DFT results

formula & case & functional & remark & result \\
\hline
amorphous SiO2 with a surface OH density of 4.1 nm⁻² & band of the bend of OH bonded to Si (mixed with the antisymmetric Si-O stretch of O bonded to two Si; the 2nd highest in wavenumber of 3 such; one mode per cell) at the reacting site before the step O-H* + O-SiMe2(NMe2)* → (O)2SiMe2* + HNMe2 (earlier: SiMe2(NMe2)2 binds at O-H and loses NMe2 as HNMe2), 1.5 nm² surface cell & r2SCAN+rVV10 & such values missed their lab check in r2SCAN+rVV10; one small patch, and a learned potential made the glass & ω_harm 1108 1/cm \\
the reaction CH2CC* → CH2C* + C* on Mo/N-terminated β-Mo2N(001) & - & harmonic transition-state theory on RPBE//rev-vdW-DF2 & - & log10 of the reverse rate coefficient in s⁻¹ per surface site at 300 °C, for unit coverages of the reacting species -5.1 \\
wurtzite AlN with Y on 25% of the cation sites, with the dopants confined to every second basal plane & stress-free, Al36Y12N48 cell, single domain & r2SCAN+rVV10 & - & electronic (clamped-ion) part of the piezoelectric coefficient e33 -0.53 C m⁻²; internal-strain part of the piezoelectric stress constant e33 1.97 C m⁻²; frozen-ion elastic constant C33 384 GPa \\
amorphous InGaZnO4 (a-InGaZnO4) & O atom (neighbours Ga at 1.90 Å (which has 5 O), Ga at 1.91 Å (5 O), In at 2.16 Å (6 O), In at 2.26 Å (6 O)), melt-quench model no. 8, without defects & HSE06 ΔSCF on r2SCAN geometries & not checked against measurements; a learned potential made the glass & XPS chemical shift ΔE_b of the O 1s level relative to its mean in the defect-free film 0.03 eV \\
gaseous 2-C4F8⁺ & doublet, cation of: (E)-octafluoro-2-butene & ωB97X-D3(BJ) & - & shortest C–F bond distance 1.269 Å; longest C–F bond length 1.324 Å; minimum C-C bond length 1.417 Å; max. bond length d(C-C) 1.557 Å \\
pair of neutral Cr and W atoms in vacuum & lowest potential curve found, separated-atom asymptote set to zero & scalar-relativistic Hartree-Fock & not checked against measurements & interaction potential at an internuclear distance of 0.7 Å 669.9 eV; interaction potential at an internuclear distance of 0.8 Å 376.2 eV; interaction potential at an internuclear distance of 0.9 Å 217.1 eV \\
amorphous Ga-Zn-O with Ga:Zn = 1:5 & Ga atom (bonded to 4 O; 3.03 Å from the defect) at an O vacancy holding one H (charge +1; as H on metal; the missing O was bonded to 2 Ga and 1 Zn; nearest metals Ga at 1.7 Å, Zn at 1.8 Å, Ga at 3.0 Å, Zn at 3.5 Å and Zn at 3.5 Å) & LAK on r2SCAN geometries & such values missed their lab check; a learned potential made the glass; includes a lasting rearrangement of the glass; the sign means little, as η is near 1 & nuclear quadrupole coupling constant C_Q of ⁷¹Ga -12.3 MHz \\
β-Si3N4 & nearest-neighbor O_N–P_Si pair, lowest-energy configuration for each charge state & DD-r2SCAN & not checked against measurements & relaxation volume of the defect with charge 0 0.0 Å^3; slope of the defect formation energy versus biaxial strain in the (001) plane (tensile positive) for charge state 0 -114 meV/%; strain derivative of the defect formation energy for uniaxial stress along [100] (tensile strain positive), charge state 0, minimum over defect orientations -67 meV/%; highest slope of formation energy vs. tensile strain among defect orientations, uniaxial stress along [100], charge 0 16 meV/% \\
an O vacancy in amorphous In-Ga oxide (In:Ga = 1:2) & - & HISS & a learned potential made the glass; leaves out levels buried in the valence band; some of its traps are shallow in r2SCAN, and may ionise in a larger cell & standard deviation across sites of the occupied Kohn–Sham defect state energy, in the 0 charge state 0.54 eV \\
BuSH adsorbed on Mo(110), with half a layer of O in threefold hollows (2×1) & molecular adsorbate, areal density 0.89 nm⁻² & rev-vdW-DF2 & at best metastable, as a reacted form is lower in r2SCAN+rVV10 & shortest S-Mo bond length between adsorbate and surface 2.60 Å \\
gaseous RhMeF2 & name: difluoro(methyl)rhodium & CCSD(T)//ωB97X-D3(BJ) & not checked against measurements & ionisation energy (vertical) 10.18 eV; adiabatic IE 9.98 eV; EA_vert 2.48 eV; adiabatic EA 2.74 eV; VDE of the anion 3.00 eV \\
amorphous In-Ga-Zn oxide (In:Ga:Zn = 1:3:6) & Ga atom (bonded to 5 O; 3.63 Å from the defect) at interstitial H (charge -1; as a hydroxyl; nearest metals Zn at 2.3 Å, Zn at 2.4 Å, Ga at 2.4 Å, Zn at 2.7 Å and Zn at 2.9 Å) & r2SCAN & not checked against measurements; a learned potential made the glass; metals trap two of the electrons, and in HSE06 such forms are almost never as stable as charge +1; without the cell's charged background, about 0.2 eV higher per unit of positive charge; with the core hole its sign may differ & initial-state contribution to the Ga 1s binding energy shift from the average over Ga atoms in the defect-free film 0.16 eV; initial-state contribution to the Ga 1s binding energy shift, referenced to the same atom with no defect present 0.09 eV \\
B guest atoms at the symmetric (10-11)[1-210] tilt boundary of hcp Ru & interstitially segregated, 1.52 solute atoms per square nanometre & r2SCAN + Landauer transport & this method missed its lab check on pure metals' clean boundaries; may not be converged & change in specific resistance relative to the clean grain boundary 0.103 fΩ m²; resistance-area product 0.387 fΩ m²; mean electron reflectivity 38.6 %; conductance per area from the Landauer formula 0.9969 ×10¹⁵ S/m² \\
gaseous Si(OMe)3(OtBu) & name: (tert-butoxy)trimethoxysilane & binary-encounter-Bethe (BEB) theory on Hartree-Fock orbitals with an ωB97M-V threshold & not checked against measurements & peak total electron-impact ionisation cross-section 26.3 Å²; peak position of the electron-impact ionization cross section 84 eV \\
surface-fluorinated α-Al2O3(0001), 10.2 F nm⁻² & ligand transfer F* + SiCl2(CH3)2 → Cl* + SiFCl(CH3)2, which hands Cl to a top Al atom (originally bonded to 2 O and 2 F), 1.37 nm² supercell & transition-state theory on rev-vdW-DF2//r2SCAN+rVV10 & r2SCAN+rVV10 missed its lab check on barriers; the starting site has a lower form & log10 of the pseudo-first-order rate constant in s⁻¹ per free site, from the gas at 1 Torr and 150 °C 0.3; log10 of the pseudo-first-order rate constant in s⁻¹ per free site, from the gas at 1 Torr and 250 °C 0.3; log10 of the pseudo-first-order rate constant in s⁻¹ per free site, from the gas at 1 Torr and 350 °C 0.4; log10 k (k in s⁻¹) at 150 °C, starting from the adsorbed state 6.4; log10 k (k in s⁻¹) at 250 °C, starting from the adsorbed state 7.6; log10 k (k in s⁻¹) at 350 °C, starting from the adsorbed state 8.4 \\
gas-phase dissociative electron attachment e⁻ + HMe-amd → CH3NHCNCH3⁻ + CH3 & parent molecule: N,N'-dimethylacetamidine & B2GP-PLYP-D3(BJ)//ωB97X-D3(BJ) & not checked against measurements & thermodynamic threshold energy at 0 K 2.92 eV \\